DFT results

Formula & Space group & Case & Functional & Room-temperature resistivity [μΩ-cm] & expt. \\
\hline
Pt & Fm-3m & -0.5% biaxial strain in the (110) plane & r²SCAN & 9.8 & unstrained Pt (Fm-3m): resistivity 9.81 μΩ cm (bulk) \\
Ru$_3$Cu$_2$Al$_5$ & P2/m & - & GGA-PBEsol & 12.4 & - \\